DFT results

DFT (PBEsol) gives the Sc-Tl-Al compound Sc4TlAl (P-6m2, no. 187) a shear modulus of 42 GPa and a Young's modulus of 107 GPa.
r2SCAN meta-GGA predicts that LiNdTiO4 (lithium neodymium titanium oxide) (P4/nmm, no. 129) has a shear modulus of 63 GPa and a Young's modulus of 163 GPa.